Calculated properties

Within LAK on r²SCAN geometries, an O atom (bonded to 2 Ga and 1 Zn; 3.63 Å from the defect) at interstitial H (charge -1; as a hydroxyl; nearest metals Ga at 2.2 Å, Ga at 2.3 Å, Ga at 2.6 Å, Zn at 2.7 Å and Ga at 2.8 Å) in a-InGaZnO4 cooled at a rate of 270 × 10¹² K/s (remark: such values missed their lab check; a learned potential made the glass; metals trap two of the electrons, and in HSE06 such forms are almost never as stable as charge +1; includes a lasting rearrangement of the glass) is found to have a C_Q (e²qQ/h) of ¹⁷O of 3.61 MHz.